Calculated properties

monoclinic AlCo3Si5 (No. 15), (110) surface plane, 9.7 Å thick film | HSE06 | theoretical bandgap 0.00 eV
trigonal Al2TaHf3C2 (No. 156), neutral V_Hf (site 1 of 3), 32-atom supercell, referenced to the pure elements | HSE06 (remark: doubtful: it includes the strain energy of another functional's geometry) | formation energy 4.89 eV
tetragonal PtRhScY (No. 99), (110) surface plane, 9.4 Å thick film | r²SCAN+SOC (remark: doubtful) | density of states N(E) averaged over approximately E_F ± 0.2 eV 0.534 states/eV per atom
SnPtSc, (110) film, film thickness ~9 Å | rMS-RPBEl | density of states N(E) averaged over approximately E_F ± 0.2 eV 0.708 states/eV per atom
cubic ZnAgPd2 (No. 225), neutral Ag_Pd, 32-atom supercell, referenced to the pure elements | r²SCAN+SOC | formation energy 0.77 eV
Co2NiCu3 (P3m1) | r2SCAN | magnetic moment per atom 0.73 μ_B/atom
La3P2S (P-3m1), (11-20) surface, 8.4 Å film | PBEsol | density of states N(E) averaged over approximately E_F ± 0.2 eV 0.437 states/eV per atom
Ga3AlP3Sb (R3m), neutral P vacancy (next to 4 Ga), 32-atom cell, from the pure elements | LDA (remark: doubtful: it includes the strain energy of another functional's geometry) | formation energy 2.22 eV
orthorhombic HgCd3S3Te (No. 25), P_S (site 2 of 3), 1 in every 12 substituted | DD-RSH-CAM (remark: doubtful: the k-mesh, or the interpolation on it, may be too coarse) | theoretical maximum gap around the Fermi energy 0.426 eV | total spin magnetic moment of the cell 1 μ_B | largest single-site spin moment (m_max) 0.165 μ_B
trigonal Fe4NbTi (No. 164), (10-10) surface plane, 12.1 Å thick film | PBEsol (remark: doubtful) | magnetic moment per atom 0.52 μ_B/atom
tetragonal FeKAs (No. 129), Co_Fe, 1 in every 8 substituted | PBEsol+DMFT | highest long-lived on-site d-electron moment in the paramagnetic (PM) phase 0.549 μ_B | highest instantaneous on-site magnetic moment of the d electrons 1.855 μ_B
orthorhombic Pt3CoFe2 (No. 65) | PBEsol+DMFT | theoretical bandgap 0.00 eV
Ti5TaAl6 (Cmmm), Zr substituting for Ti (next to 8 Al, 1 Ta and 3 Ti), 1 in 15 | optB88-vdW | density of states N(E) averaged over approximately E_F ± 0.4 eV 0.776 states/eV per atom
TaIr5 (Cmmm) | WC | density of states N(E) averaged over approximately E_F ± 0.2 eV 0.605 states/eV per atom
orthorhombic Ga2CuPd3 (No. 72), (010) surface plane, 6.6 Å thick film | r2SCAN | avg. NN distance r_NN 2.511 Å | slab thickness between the outermost nuclei 4.191 Å | minimum nearest-neighbour distance 2.487 Å
orthorhombic Cu2BaSi (No. 59), neutral Si_i, supercell of 32 atoms | PBEsol | density of states N(E) averaged over approximately E_F ± 0.4 eV 0.474 states/eV per atom